Relaxed structures from a DFT study of these cases:
- MoO2Cl2 adsorbed on Mo(110), with half a layer of O in threefold hollows (2×1)
- the reaction MoO2Cl2 → MoO2Cl* + Cl* on Mo(110), with half a layer of O in threefold hollows (2×1)
- the reaction MoO2Cl2 → MoOCl2* + O* on Mo(110), with half a layer of O in threefold hollows (2×1)

They can include metastable forms and reference structures, such as a clean host or a free molecule. Learned potentials proposed many of the starting structures, and made any amorphous part.

A slab (Cl2Mo65O10), relaxed in r2SCAN+rVV10 with the first 32 atoms held:
77
Lattice="10.8912 0 0 -3.6304 10.2683 0 0 0 25" pbc="T T F"
Mo 0.908 1.284 6
Mo 3.63 1.284 6
Mo 6.353 1.284 6
Mo 9.076 1.284 6
Mo 0 3.851 6
Mo 2.723 3.851 6
Mo 5.446 3.851 6
Mo 8.168 3.851 6
Mo -0.908 6.418 6
Mo 1.815 6.418 6
Mo 4.538 6.418 6
Mo 7.261 6.418 6
Mo -1.815 8.985 6
Mo 0.908 8.985 6
Mo 3.63 8.985 6
Mo 6.353 8.985 6
Mo 0 0 8.223
Mo 2.723 0 8.223
Mo 5.446 0 8.223
Mo 8.168 0 8.223
Mo -0.908 2.567 8.223
Mo 1.815 2.567 8.223
Mo 4.538 2.567 8.223
Mo 7.261 2.567 8.223
Mo -1.815 5.134 8.223
Mo 0.908 5.134 8.223
Mo 3.63 5.134 8.223
Mo 6.353 5.134 8.223
Mo -2.723 7.701 8.223
Mo 0 7.701 8.223
Mo 2.723 7.701 8.223
Mo 5.446 7.701 8.223
Mo 3.607 1.287 10.425
Mo 9.061 1.298 10.425
Mo 2.712 3.866 10.449
Mo 8.149 3.864 10.425
Mo 1.794 6.433 10.429
Mo 7.244 6.443 10.43
Mo 0.896 9 10.442
Mo 6.332 9 10.424
Mo 0.894 1.286 10.469
Mo 6.352 1.29 10.482
Mo -0.009 3.857 10.478
Mo 5.439 3.872 10.486
Mo -0.918 6.428 10.482
Mo 4.53 6.437 10.478
Mo -1.821 8.994 10.485
Mo 3.626 8.992 10.49
Mo 10.792 0.098 12.618
Mo 4.459 2.569 12.613
Mo 9.884 2.668 12.621
Mo 8.947 5.215 12.644
Mo 2.621 7.736 12.645
Mo 8.046 7.792 12.641
Mo 5.35 0.118 12.653
Mo 7.295 2.533 12.69
Mo 1.808 2.562 12.709
Mo 0.859 5.147 12.671
Mo 6.352 5.095 12.673
Mo 3.445 5.245 12.673
Mo 5.457 7.645 12.702
Mo 0.008 7.694 12.698
Mo -0.904 10.249 12.695
Mo 4.571 10.229 12.698
O 1.32 0.909 13.825
O 6.8 0.911 13.823
O 0.383 3.521 13.808
O 4.978 6.037 13.84
O -0.552 6.083 13.812
O -1.436 8.627 13.806
O 4.014 8.607 13.801
O 5.908 3.47 13.908
O 3.317 3.569 13.986
Mo 4.662 3.256 15.513
O 4.551 1.706 16.082
Cl 6.439 4.188 16.626
Cl 3.175 4.509 16.711

A slab (Cl2Mo65O10), relaxed in r2SCAN+rVV10 with the first 32 atoms held:
77
Lattice="10.8912 0 0 -3.6304 10.2683 0 0 0 25" pbc="T T F"
Mo 0.908 1.284 6
Mo 3.63 1.284 6
Mo 6.353 1.284 6
Mo 9.076 1.284 6
Mo 0 3.851 6
Mo 2.723 3.851 6
Mo 5.446 3.851 6
Mo 8.168 3.851 6
Mo -0.908 6.418 6
Mo 1.815 6.418 6
Mo 4.538 6.418 6
Mo 7.261 6.418 6
Mo -1.815 8.985 6
Mo 0.908 8.985 6
Mo 3.63 8.985 6
Mo 6.353 8.985 6
Mo 0 0 8.223
Mo 2.723 0 8.223
Mo 5.446 0 8.223
Mo 8.168 0 8.223
Mo -0.908 2.567 8.223
Mo 1.815 2.567 8.223
Mo 4.538 2.567 8.223
Mo 7.261 2.567 8.223
Mo -1.815 5.134 8.223
Mo 0.908 5.134 8.223
Mo 3.63 5.134 8.223
Mo 6.353 5.134 8.223
Mo -2.723 7.701 8.223
Mo 0 7.701 8.223
Mo 2.723 7.701 8.223
Mo 5.446 7.701 8.223
Mo 3.62 1.308 10.441
Mo 9.056 1.296 10.425
Mo 5.436 3.839 10.436
Mo 2.695 3.855 10.429
Mo 8.162 3.859 10.415
Mo 7.273 6.442 10.43
Mo 0.893 9.008 10.427
Mo 6.343 8.992 10.444
Mo 0.891 1.296 10.485
Mo 6.351 1.294 10.492
Mo -0.026 3.863 10.473
Mo -0.923 6.434 10.496
Mo 1.804 6.429 10.455
Mo 4.512 6.441 10.48
Mo -1.82 9.009 10.478
Mo 3.62 8.998 10.481
Mo 6.321 5.079 12.487
Mo 5.348 0.037 12.637
Mo 10.778 0.061 12.632
Mo 4.433 2.707 12.649
Mo 9.864 2.669 12.613
Mo 3.556 5.132 12.63
Mo -0.066 7.718 12.645
Mo 1.847 2.546 12.698
Mo 7.277 2.541 12.688
Mo 0.903 5.137 12.73
Mo 5.441 7.68 12.678
Mo 2.538 7.784 12.694
Mo 4.54 10.223 12.694
Mo -0.9 10.258 12.682
Mo 8.962 5.158 12.755
Mo 8.009 7.743 12.755
O 1.272 0.916 13.792
O 6.724 0.916 13.801
O 0.433 3.46 13.809
O -0.469 6.146 13.83
O 4.077 8.618 13.827
O -1.376 8.692 13.829
O 5.067 5.953 13.891
O 2.315 6.101 13.854
O 5.967 3.556 13.974
Cl 7.22 7.356 15.23
Cl 8.546 4.333 15.276
Mo 6.263 5.104 15.311
O 5.457 4.828 16.735

A slab (Cl2Mo65O10), relaxed in r2SCAN+rVV10 with the first 32 atoms held:
77
Lattice="10.8912 0 0 -3.6304 10.2683 0 0 0 25" pbc="T T F"
Mo 0.908 1.284 6
Mo 3.63 1.284 6
Mo 6.353 1.284 6
Mo 9.076 1.284 6
Mo 0 3.851 6
Mo 2.723 3.851 6
Mo 5.446 3.851 6
Mo 8.168 3.851 6
Mo -0.908 6.418 6
Mo 1.815 6.418 6
Mo 4.538 6.418 6
Mo 7.261 6.418 6
Mo -1.815 8.985 6
Mo 0.908 8.985 6
Mo 3.63 8.985 6
Mo 6.353 8.985 6
Mo 0 0 8.223
Mo 2.723 0 8.223
Mo 5.446 0 8.223
Mo 8.168 0 8.223
Mo -0.908 2.567 8.223
Mo 1.815 2.567 8.223
Mo 4.538 2.567 8.223
Mo 7.261 2.567 8.223
Mo -1.815 5.134 8.223
Mo 0.908 5.134 8.223
Mo 3.63 5.134 8.223
Mo 6.353 5.134 8.223
Mo -2.723 7.701 8.223
Mo 0 7.701 8.223
Mo 2.723 7.701 8.223
Mo 5.446 7.701 8.223
Mo 3.611 1.3 10.434
Mo 9.055 1.307 10.435
Mo 8.149 3.86 10.422
Mo 1.795 6.405 10.427
Mo 7.245 6.432 10.421
Mo 0.884 9.009 10.43
Mo 6.339 9.005 10.427
Mo 0.898 1.292 10.482
Mo 6.338 1.299 10.49
Mo -0.012 3.848 10.486
Mo 2.712 3.867 10.458
Mo 5.43 3.869 10.497
Mo -0.919 6.414 10.469
Mo 4.542 6.425 10.482
Mo -1.826 8.991 10.479
Mo 3.637 9.023 10.452
Mo 2.653 7.766 12.503
Mo 10.749 0.078 12.644
Mo 4.431 2.608 12.647
Mo 9.862 2.663 12.641
Mo 8.98 5.242 12.614
Mo 8.074 7.795 12.621
Mo 2.688 0.003 12.68
Mo 5.278 0.072 12.699
Mo 1.813 2.547 12.698
Mo 7.267 2.508 12.699
Mo 0.917 5.123 12.721
Mo 6.376 5.097 12.682
Mo -0.016 7.703 12.693
Mo 5.474 7.657 12.684
Mo 4.523 10.21 12.697
Mo 3.52 5.199 12.755
O 1.261 0.928 13.809
O 6.789 0.91 13.843
O 0.379 3.468 13.82
O 5.843 3.467 13.804
O -0.497 6.049 13.825
O -1.434 8.653 13.812
O 5.046 6.051 13.852
O 4.05 8.517 13.931
O 1.532 8.573 14.002
O 2.475 5.632 14.612
Mo 2.773 7.332 15.093
Cl 4.461 7.349 16.614
Cl 1.181 7.646 16.67

A slab (Cl2Mo65O10), relaxed in r2SCAN+rVV10 with the first 32 atoms held:
77
Lattice="10.8912 0 0 -3.6304 10.2683 0 0 0 25" pbc="T T F"
Mo 0.908 1.284 6
Mo 3.63 1.284 6
Mo 6.353 1.284 6
Mo 9.076 1.284 6
Mo 0 3.851 6
Mo 2.723 3.851 6
Mo 5.446 3.851 6
Mo 8.168 3.851 6
Mo -0.908 6.418 6
Mo 1.815 6.418 6
Mo 4.538 6.418 6
Mo 7.261 6.418 6
Mo -1.815 8.985 6
Mo 0.908 8.985 6
Mo 3.63 8.985 6
Mo 6.353 8.985 6
Mo 0 0 8.223
Mo 2.723 0 8.223
Mo 5.446 0 8.223
Mo 8.168 0 8.223
Mo -0.908 2.567 8.223
Mo 1.815 2.567 8.223
Mo 4.538 2.567 8.223
Mo 7.261 2.567 8.223
Mo -1.815 5.134 8.223
Mo 0.908 5.134 8.223
Mo 3.63 5.134 8.223
Mo 6.353 5.134 8.223
Mo -2.723 7.701 8.223
Mo 0 7.701 8.223
Mo 2.723 7.701 8.223
Mo 5.446 7.701 8.223
Mo 3.611 1.297 10.411
Mo 9.064 1.303 10.447
Mo 2.712 3.868 10.404
Mo 1.794 6.427 10.41
Mo 0.89 9.002 10.416
Mo 6.342 8.986 10.44
Mo 0.914 1.31 10.453
Mo 6.343 1.295 10.475
Mo 5.432 3.849 10.457
Mo -0.019 3.863 10.493
Mo 8.144 3.87 10.451
Mo -0.926 6.434 10.508
Mo 4.535 6.417 10.463
Mo 7.275 6.428 10.488
Mo -1.825 9.001 10.503
Mo 3.604 8.988 10.456
Mo 10.815 0.034 12.627
Mo 5.352 0.082 12.626
Mo 1.826 2.515 12.649
Mo 4.429 2.667 12.597
Mo 3.527 5.216 12.594
Mo 5.362 7.675 12.636
Mo 2.615 7.823 12.606
Mo 8.152 0.038 12.683
Mo 7.228 2.564 12.691
Mo 9.849 2.683 12.686
Mo 0.955 5.097 12.665
Mo 6.356 5.147 12.731
Mo 9.031 5.122 12.718
Mo 0.012 7.664 12.672
Mo -0.895 10.214 12.67
Mo 7.964 7.837 12.924
O 1.393 0.927 13.794
O 6.71 0.95 13.815
O 0.452 3.475 13.809
O 5.81 3.462 13.817
O -0.374 6.037 13.816
O 4.864 6.05 13.789
O 4.032 8.647 13.824
O -1.263 8.621 13.88
O 9.56 0.573 14.21
Cl 7.809 5.892 14.686
Mo 6.573 9.179 15.051
O -2.955 9.536 15.92
Cl 5.389 7.762 16.375

A slab (Cl2Mo65O10), relaxed in r2SCAN+rVV10 with the first 32 atoms held:
77
Lattice="10.8912 0 0 -3.6304 10.2683 0 0 0 25" pbc="T T F"
Mo 0.908 1.284 6
Mo 3.63 1.284 6
Mo 6.353 1.284 6
Mo 9.076 1.284 6
Mo 0 3.851 6
Mo 2.723 3.851 6
Mo 5.446 3.851 6
Mo 8.168 3.851 6
Mo -0.908 6.418 6
Mo 1.815 6.418 6
Mo 4.538 6.418 6
Mo 7.261 6.418 6
Mo -1.815 8.985 6
Mo 0.908 8.985 6
Mo 3.63 8.985 6
Mo 6.353 8.985 6
Mo 0 0 8.223
Mo 2.723 0 8.223
Mo 5.446 0 8.223
Mo 8.168 0 8.223
Mo -0.908 2.567 8.223
Mo 1.815 2.567 8.223
Mo 4.538 2.567 8.223
Mo 7.261 2.567 8.223
Mo -1.815 5.134 8.223
Mo 0.908 5.134 8.223
Mo 3.63 5.134 8.223
Mo 6.353 5.134 8.223
Mo -2.723 7.701 8.223
Mo 0 7.701 8.223
Mo 2.723 7.701 8.223
Mo 5.446 7.701 8.223
Mo 3.611 1.301 10.429
Mo 9.064 1.303 10.434
Mo 2.711 3.865 10.417
Mo 8.15 3.858 10.443
Mo 1.798 6.43 10.422
Mo 7.242 6.413 10.436
Mo 0.886 9.003 10.427
Mo 6.338 9.008 10.436
Mo 0.905 1.299 10.481
Mo 6.341 1.295 10.483
Mo -0.002 3.86 10.484
Mo 5.432 3.851 10.476
Mo -0.927 6.432 10.499
Mo 4.528 6.42 10.47
Mo -1.826 9.01 10.485
Mo 3.617 8.997 10.472
Mo 5.306 0.081 12.644
Mo 9.89 2.644 12.645
Mo 4.436 2.677 12.629
Mo 3.55 5.235 12.615
Mo 8.012 7.741 12.632
Mo 2.594 7.802 12.622
Mo 8.139 0.02 12.672
Mo 10.744 0.061 12.684
Mo 1.839 2.506 12.689
Mo 7.269 2.564 12.697
Mo 0.947 5.095 12.68
Mo 6.365 5.143 12.728
Mo 9.024 5.163 12.674
Mo 0.023 7.655 12.685
Mo 5.376 7.722 12.663
Mo -0.913 10.205 12.695
O 1.347 0.911 13.833
O 6.711 0.941 13.803
O 0.432 3.462 13.807
O 5.85 3.485 13.826
O -0.401 6.027 13.831
O 4.933 6.081 13.818
O 3.988 8.67 13.801
O -1.357 8.545 13.913
O 7.89 6.109 14.107
O 6.953 8.784 14.193
Mo 8.055 7.685 15.279
Cl 6.464 6.91 16.693
Cl -1.286 8.166 16.84

A slab (Cl2Mo65O10), relaxed in r2SCAN+rVV10 with the first 32 atoms held:
77
Lattice="10.8912 0 0 -3.6304 10.2683 0 0 0 25" pbc="T T F"
Mo 0.908 1.284 6
Mo 3.63 1.284 6
Mo 6.353 1.284 6
Mo 9.076 1.284 6
Mo 0 3.851 6
Mo 2.723 3.851 6
Mo 5.446 3.851 6
Mo 8.168 3.851 6
Mo -0.908 6.418 6
Mo 1.815 6.418 6
Mo 4.538 6.418 6
Mo 7.261 6.418 6
Mo -1.815 8.985 6
Mo 0.908 8.985 6
Mo 3.63 8.985 6
Mo 6.353 8.985 6
Mo 0 0 8.223
Mo 2.723 0 8.223
Mo 5.446 0 8.223
Mo 8.168 0 8.223
Mo -0.908 2.567 8.223
Mo 1.815 2.567 8.223
Mo 4.538 2.567 8.223
Mo 7.261 2.567 8.223
Mo -1.815 5.134 8.223
Mo 0.908 5.134 8.223
Mo 3.63 5.134 8.223
Mo 6.353 5.134 8.223
Mo -2.723 7.701 8.223
Mo 0 7.701 8.223
Mo 2.723 7.701 8.223
Mo 5.446 7.701 8.223
Mo 3.609 1.298 10.424
Mo 9.065 1.299 10.443
Mo 2.707 3.865 10.425
Mo 8.143 3.854 10.423
Mo 1.796 6.432 10.426
Mo 7.249 6.435 10.45
Mo 0.891 9.011 10.43
Mo 6.332 8.999 10.43
Mo 0.902 1.291 10.489
Mo 6.347 1.292 10.486
Mo -0.002 3.856 10.482
Mo 5.431 3.853 10.469
Mo -0.912 6.441 10.482
Mo 4.528 6.424 10.479
Mo -1.824 9.003 10.48
Mo 3.62 8.995 10.483
Mo 10.789 0.035 12.644
Mo 5.323 0.088 12.641
Mo 4.438 2.665 12.617
Mo 8.997 5.141 12.607
Mo 3.532 5.234 12.623
Mo 2.592 7.78 12.644
Mo 1.848 2.527 12.697
Mo 7.263 2.547 12.693
Mo 9.887 2.687 12.656
Mo 0.941 5.099 12.688
Mo 6.344 5.129 12.71
Mo -0.005 7.658 12.676
Mo 5.397 7.714 12.673
Mo 7.985 7.808 12.682
Mo -0.897 10.211 12.7
Mo 4.545 10.26 12.699
O 1.291 0.905 13.798
O 6.732 0.925 13.805
O 0.451 3.476 13.824
O 5.859 3.476 13.824
O 4.92 6.088 13.81
O -1.375 8.607 13.84
O 3.984 8.648 13.812
O -0.449 6.031 13.906
O 7.851 6.119 13.987
Mo -1.701 5.628 15.482
O 9.051 4.042 15.942
Cl 0.084 6.423 16.685
Cl 7.711 6.781 16.784

A slab (Cl2Mo65O10, net moment 0.8 μB), relaxed in r2SCAN+rVV10 with the first 32 atoms held:
77
Lattice="10.8912 0 0 -3.6304 10.2683 0 0 0 25" pbc="T T F"
Mo 0.908 1.284 6
Mo 3.63 1.284 6
Mo 6.353 1.284 6
Mo 9.076 1.284 6
Mo 0 3.851 6
Mo 2.723 3.851 6
Mo 5.446 3.851 6
Mo 8.168 3.851 6
Mo -0.908 6.418 6
Mo 1.815 6.418 6
Mo 4.538 6.418 6
Mo 7.261 6.418 6
Mo -1.815 8.985 6
Mo 0.908 8.985 6
Mo 3.63 8.985 6
Mo 6.353 8.985 6
Mo 0 0 8.223
Mo 2.723 0 8.223
Mo 5.446 0 8.223
Mo 8.168 0 8.223
Mo -0.908 2.567 8.223
Mo 1.815 2.567 8.223
Mo 4.538 2.567 8.223
Mo 7.261 2.567 8.223
Mo -1.815 5.134 8.223
Mo 0.908 5.134 8.223
Mo 3.63 5.134 8.223
Mo 6.353 5.134 8.223
Mo -2.723 7.701 8.223
Mo 0 7.701 8.223
Mo 2.723 7.701 8.223
Mo 5.446 7.701 8.223
Mo 3.608 1.289 10.429
Mo 9.061 1.298 10.427
Mo 2.71 3.864 10.447
Mo 8.15 3.863 10.427
Mo 1.79 6.434 10.422
Mo 7.245 6.439 10.431
Mo 0.896 9.001 10.439
Mo 6.333 9.001 10.426
Mo 0.895 1.287 10.473
Mo 6.355 1.29 10.483
Mo -0.008 3.858 10.479
Mo 5.433 3.865 10.499
Mo -0.917 6.429 10.482
Mo 4.53 6.437 10.477
Mo -1.824 8.995 10.486
Mo 3.628 8.99 10.488
Mo 5.346 0.122 12.643
Mo 10.793 0.1 12.621
Mo 4.453 2.555 12.619
Mo 9.882 2.669 12.626
Mo 8.948 5.216 12.646
Mo 2.624 7.729 12.642
Mo 8.046 7.794 12.64
Mo 7.3 2.54 12.696
Mo 1.818 2.567 12.718
Mo 0.856 5.144 12.67
Mo 6.372 5.109 12.673
Mo 3.434 5.243 12.652
Mo 5.456 7.647 12.699
Mo 0.008 7.695 12.696
Mo 4.568 10.228 12.699
Mo -0.903 10.25 12.697
O 1.319 0.912 13.826
O 6.794 0.913 13.819
O 0.384 3.519 13.811
O 4.976 6.012 13.838
O -0.547 6.086 13.813
O -1.434 8.627 13.806
O 4.011 8.604 13.8
O 5.888 3.474 13.903
O 3.362 3.599 14.008
Mo 4.713 3.836 15.576
O 4.615 2.422 16.423
Cl 6.568 4.929 16.394
Cl 3.193 5.289 16.482

A slab (Cl2Mo65O10, net moment 0.8 μB), relaxed in r2SCAN+rVV10 with the first 32 atoms held:
77
Lattice="10.8912 0 0 -3.6304 10.2683 0 0 0 25" pbc="T T F"
Mo 0.908 1.284 6
Mo 3.63 1.284 6
Mo 6.353 1.284 6
Mo 9.076 1.284 6
Mo 0 3.851 6
Mo 2.723 3.851 6
Mo 5.446 3.851 6
Mo 8.168 3.851 6
Mo -0.908 6.418 6
Mo 1.815 6.418 6
Mo 4.538 6.418 6
Mo 7.261 6.418 6
Mo -1.815 8.985 6
Mo 0.908 8.985 6
Mo 3.63 8.985 6
Mo 6.353 8.985 6
Mo 0 0 8.223
Mo 2.723 0 8.223
Mo 5.446 0 8.223
Mo 8.168 0 8.223
Mo -0.908 2.567 8.223
Mo 1.815 2.567 8.223
Mo 4.538 2.567 8.223
Mo 7.261 2.567 8.223
Mo -1.815 5.134 8.223
Mo 0.908 5.134 8.223
Mo 3.63 5.134 8.223
Mo 6.353 5.134 8.223
Mo -2.723 7.701 8.223
Mo 0 7.701 8.223
Mo 2.723 7.701 8.223
Mo 5.446 7.701 8.223
Mo 3.613 1.292 10.42
Mo 9.06 1.301 10.429
Mo 2.719 3.85 10.435
Mo 8.147 3.867 10.436
Mo 1.801 6.43 10.411
Mo 0.901 9.01 10.428
Mo 6.336 8.995 10.427
Mo 0.893 1.278 10.468
Mo 6.357 1.294 10.481
Mo -0.016 3.86 10.472
Mo 5.425 3.867 10.5
Mo -0.925 6.437 10.489
Mo 4.541 6.432 10.483
Mo 7.262 6.438 10.451
Mo -1.82 9.003 10.48
Mo 3.621 8.994 10.478
Mo 5.345 0.134 12.644
Mo 10.798 0.068 12.628
Mo 4.464 2.537 12.621
Mo 9.865 2.683 12.617
Mo 0.87 5.115 12.622
Mo 2.616 7.752 12.616
Mo 1.815 2.536 12.706
Mo 7.267 2.573 12.707
Mo 3.407 5.225 12.68
Mo 6.386 5.152 12.674
Mo 8.994 5.167 12.71
Mo 0.017 7.692 12.663
Mo 5.409 7.691 12.66
Mo 8.021 7.815 12.685
Mo -0.902 10.234 12.676
Mo 4.564 10.254 12.693
O 1.3 0.885 13.817
O 6.793 0.929 13.823
O 0.391 3.476 13.798
O -0.401 6.081 13.803
O -1.359 8.64 13.815
O 4.025 8.64 13.793
O 5.874 3.522 13.992
O 5.025 6.016 13.959
O 3.325 3.423 14.062
Cl 7.826 6.063 14.693
Mo 4.533 4.513 15.208
Cl 2.509 5.888 15.225
O 4.874 4.292 16.825

A slab (Cl2Mo65O10), relaxed in r2SCAN+rVV10 with the first 32 atoms held:
77
Lattice="10.8912 0 0 -3.6304 10.2683 0 0 0 25" pbc="T T F"
Mo 0.908 1.284 6
Mo 3.63 1.284 6
Mo 6.353 1.284 6
Mo 9.076 1.284 6
Mo 0 3.851 6
Mo 2.723 3.851 6
Mo 5.446 3.851 6
Mo 8.168 3.851 6
Mo -0.908 6.418 6
Mo 1.815 6.418 6
Mo 4.538 6.418 6
Mo 7.261 6.418 6
Mo -1.815 8.985 6
Mo 0.908 8.985 6
Mo 3.63 8.985 6
Mo 6.353 8.985 6
Mo 0 0 8.223
Mo 2.723 0 8.223
Mo 5.446 0 8.223
Mo 8.168 0 8.223
Mo -0.908 2.567 8.223
Mo 1.815 2.567 8.223
Mo 4.538 2.567 8.223
Mo 7.261 2.567 8.223
Mo -1.815 5.134 8.223
Mo 0.908 5.134 8.223
Mo 3.63 5.134 8.223
Mo 6.353 5.134 8.223
Mo -2.723 7.701 8.223
Mo 0 7.701 8.223
Mo 2.723 7.701 8.223
Mo 5.446 7.701 8.223
Mo 9.056 1.295 10.402
Mo -0.008 3.837 10.441
Mo 8.152 3.86 10.403
Mo -0.92 6.411 10.446
Mo 7.24 6.433 10.398
Mo 6.335 9 10.41
Mo 0.89 1.285 10.461
Mo 3.607 1.305 10.452
Mo 6.335 1.297 10.484
Mo 2.714 3.869 10.491
Mo 5.417 3.865 10.508
Mo 1.809 6.427 10.473
Mo 4.529 6.429 10.513
Mo -1.832 8.996 10.46
Mo 0.908 8.996 10.463
Mo 3.633 9.003 10.479
Mo 10.78 0.112 12.613
Mo 9.881 2.658 12.587
Mo 8.938 5.247 12.582
Mo 8.081 7.801 12.592
Mo 2.669 0.025 12.664
Mo 5.283 0.082 12.704
Mo 7.305 2.511 12.665
Mo 1.802 2.612 12.729
Mo 4.494 2.559 12.712
Mo 0.824 5.121 12.692
Mo 6.406 5.086 12.658
Mo -0.042 7.705 12.728
Mo 2.698 7.709 12.723
Mo 5.49 7.674 12.663
Mo 4.553 10.227 12.651
Mo 3.544 5.254 12.858
O 1.274 0.923 13.817
O 6.798 0.905 13.809
O 0.316 3.483 13.822
O 5.98 3.462 13.813
O -1.451 8.671 13.813
O 4.177 8.66 13.831
O 5.195 6.067 13.872
O -0.589 6.013 13.96
O 1.388 8.627 14.078
O 2.833 6.434 14.458
Cl 3.252 3.341 14.686
Mo 1.055 6.778 14.824
Cl 0.37 6.126 16.89
